Computed values

With scalar-relativistic Hartree-Fock, we obtain for a single gas-phase pair of neutral In and Xe atoms (lowest electronic state found, head-on collision, by centre-of-mass energy) (remark: not checked against measurements) a minimum approach distance at an energy of 1 eV of 2.813 Å, a minimum approach distance at an energy of 3 eV of 2.403 Å, a minimum approach distance at an energy of 10 eV of 1.986 Å, a minimum approach distance at an energy of 30 eV of 1.633 Å, a minimum approach distance at an energy of 100 eV of 1.282 Å and a minimum approach distance at an energy of 300 eV of 1.012 Å. With r2SCAN+rVV10//rev-vdW-DF2, we obtain for BN(CH3)2 adsorbed on Mo(321) (remark: the same calculation in rev-vdW-DF2 missed its lab check) an energy of formation from BH<sub>3</sub>(g), NH<sub>3</sub>(g), CH<sub>4</sub>(g) and H<sub>2</sub>(g) of -1.36 eV. Calculations on the complexation of aqueous [TaO(OH)<sub>3</sub>(H<sub>2</sub>O)<sub>2</sub>] by H<sub>3</sub>PO<sub>4</sub> to form [Ta(HPO<sub>4</sub>)(OH)<sub>3</sub>(H<sub>2</sub>O)<sub>2</sub>] with loss of H<sub>2</sub>O (ligand, in any protonation state: phosphate) with r2SCAN-D4/SMD//B3LYP-D4 with 12 explicit outer waters (remark: not checked against measurements, and ωB97M-V/SMD's mean absolute error on binding constants is 1.8 log units) yield a base-10 logarithm of the equilibrium constant at 25 °C of 4.6. Calculations on the gas-phase ion-pair formation e⁻ + HfF(NMe2)3 → HfF(NMe2)2⁺ + NMe2⁻ + e⁻ with ωB97M-V//ωB97X-D3(BJ) (remark: not checked against measurements) yield a 0 K thermochemical threshold energy of 9.61 eV. Calculations on an O atom (bonded to 3 In; 2.90 Å from the defect) at an O vacancy (charge +2; the missing O was bonded to 3 In; nearest metals In at 2.3 Å, In at 2.5 Å, In at 3.0 Å, In at 3.2 Å and In at 3.5 Å) in a-InGaZnO (In:Ga:Zn = 10:1:1) with LAK on r2SCAN geometries (remark: such values missed their lab check; a learned potential made the glass; the sign means little, as η is near 1) yield an electric quadrupole coupling constant C_Q of the O-17 nucleus of 4.32 MHz. Calculations on the potassium interstitial (K<sub>i</sub>) in alpha-quartz SiO<sub>2</sub> (net spin 0 μB at charge +1 and 1 μB at charge 0) with DFT-HSE06 (remark: one charge is never the lowest (negative U); one vibration describes it poorly; from an extrapolated curve; such values missed their lab check) yield a Huang–Rhys factor for lattice relaxation after the charge-state change +1 → 0, evaluated in charge state 0 of 120. With ωB97X-D3(BJ), we obtain for gaseous InH2(NEt2)⁻ (doublet, anion of: (diethylamido)dihydridoindium) a center–ligand internuclear distance R(In–H) of 1.786 Å, a R_In–N of 2.148 Å, a hydrogen–indium–hydrogen angle of 113 deg, a smallest H–In–N bond angle of 102 deg and a θ<sub>max</sub>(H–In–N) of 109 deg. Calculations on Ti on Mo's site in 2H-MoSe2 (P63/mmc) with DFT-HSE06 (remark: this method missed its lab check) yield a lower limit of the stable charge states of -2 e. Calculations on a surface O atom (bonded to Ir, and to C and Mo of the adsorbate; 0.9 Å above the adsorbate-free surface's top heavy atom) beside intact adsorbed Mo(CO)6 on Ir(111) slab with a p(2×2) array of O adatoms in threefold fcc positions (¼ monolayer) (coverage 0.98 per nm²) with r2SCAN ΔSCF on r2SCAN+rVV10 geometries (remark: its lab check passed, but had no case like this; partly dissociated, with a bond stretched by over 18%; at best metastable, as a reacted form is lower; a bond of the surface opens) yield a binding energy of the O 1s photoemission line (zero at the Fermi level, calibrated using one measured line) of 532.05 eV. With r2SCAN-D4//ωB97X-D3(BJ), we obtain for the gas-phase DEA reaction MoSF<sub>4</sub> + e⁻ → MoSF<sub>3</sub>⁻ + F (remark: not checked against measurements) a 0 K thermochemical threshold energy of 2.34 eV. With PBEsol on r2SCAN+rVV10 geometries, we obtain for an unsupported 6-cation-layer slab model of the brookite TiO<sub>2</sub> (001) surface (indexed on a 9.2 × 5.4 × 5.1 Å cell, at -2% biaxial strain, bare) (remark: not checked against measurements) a specific surface energy (mean of both faces, relative to the equally strained crystal) of 1.06 J/m2 and an abs. face-to-face vacuum-level offset of 0.00 eV. Calculations on the reaction Al(CH3CH(CH2)CH3)2(Cp)* → Al(CH3CH(CH2)CH3)(Cp)* + CH3CH(CH2)CH3* on Al-terminated RuAl(100) with optB88-vdW//rev-vdW-DF2 (remark: the same calculation in rev-vdW-DF2 missed its lab check) yield an activation energy from the adsorbed reactant of 0.72 eV and an E<sub>TS</sub> relative to the gas-phase reactant of -1.21 eV.